Calculated properties

Q: What does DFT (LDA) give for WAg5 [R32] (remark: doubtful: it includes the strain energy of another functional's geometry)?
A: The formation energy from the elements is 0.6 eV/atom.

Q: What does optB86b-vdW give for tetragonal Pt2NiAl [P4/mmm]?
A: The net magnetic moment μ is 0.1 μB/atom.

Task: estimate the DFT (LDA) result for hexagonal In5Sr [P6/mmm].
Answer: lowest Γ-point phonon frequency excluding acoustic modes (imaginary reported as negative) 36.60 cm-1

Q: What does r2SCAN+D3(BJ)-ATM give for tetragonal RhW2Ta3 [P4/mmm]?
A: The near-Fermi-level density of states (DOS, window half-width ≈ 0.4 eV) is 0.617 states/eV per atom.

Q: What does DFT-PBEsol give for monoclinic SnCa2F8 [C2/m]?
A: The formation energy from the elements is -3.3 eV/atom.

Task: estimate the HISS result for rock-salt TiC.
Answer: near-Fermi-level density of states (DOS, window half-width ≈ 0.2 eV) 0.081 states/eV per atom

Task: estimate the Stillinger-Weber (force field) result for tetragonal Hg5S2Se2Te [I-4m2].
Answer: bulk modulus B0 54 GPa

Task: estimate the DFT-PBEsol result for tetragonal VSc2PO8 [I-4m2].
Answer: formation energy from the elements -3.0 eV/atom